Computed values

We ran BEEF-vdW on CaPd2AsP3 (space group Imm2, no. 44) and found that its lowest optical phonon at the zone centre (negative if imaginary) is 35.96 cm⁻¹.
When Ga5Al2SbAs6 (space group R3m) (+3% uniaxial strain along [11-20], other dimensions held) is calculated with GGA-PBEsol, the lowest optical phonon at the zone centre (negative if imaginary) is 31.37 cm⁻¹.
When Mg3Ca (space group Pm-3m, no. 221) is calculated with HSE, the lowest optical phonon at the zone centre (negative if imaginary) is 136.0 cm⁻¹.
When Ru2Co2Ni (space group P2/m, no. 10) is calculated with GGA-PBEsol, the lowest optical phonon at the zone centre (negative if imaginary) is 90.96 cm⁻¹.
When SiSTe (space group R-3m) is calculated with r2SCAN+D3(BJ), the lowest optical phonon at the zone centre (negative if imaginary) is 23.91 cm⁻¹.
When Ti4AsSiN2 (space group P-6m2, no. 187) is calculated with HSE, the lowest optical phonon at the zone centre (negative if imaginary) is 136.1 cm⁻¹.
We ran GGA-PBEsol on ordered Zn0.25Cd0.75S0.25Se0.5Te0.25 (space group Cm, no. 8) and found that its lowest optical phonon at the zone centre (negative if imaginary) is 31.34 cm⁻¹.
We ran GGA-PBEsol on TiV2TaC4 (space group R3m, no. 160) and found that its lowest optical phonon at the zone centre (negative if imaginary) is 127.4 cm⁻¹.
We ran r²SCAN on ordered Ca0.8Sr0.2O (space group I4/m, no. 87) and found that its lowest optical phonon at the zone centre (negative if imaginary) is 169.7 cm⁻¹, its mean electronic relative permittivity is 3.526, its long-wavelength refractive index (mean over directions) is 1.878 and its birefringence (extraordinary less ordinary index) is -0.001.
We ran r²SCAN on KIrF6 (space group R-3m) (remark: doubtful) and found that its lowest optical phonon at the zone centre (negative if imaginary) is -171.7 cm⁻¹.
When CdZn3S3Se (space group Pmm2) is calculated with SevenNet-l3i5+D3(BJ) (machine-learned potential), the lowest optical phonon at the zone centre (negative if imaginary) is 51.05 cm⁻¹.
When ordered WGe0.5Si1.5 (space group C2, no. 5) is calculated with GGA-PBEsol, the lowest optical phonon at the zone centre (negative if imaginary) is 135.2 cm⁻¹.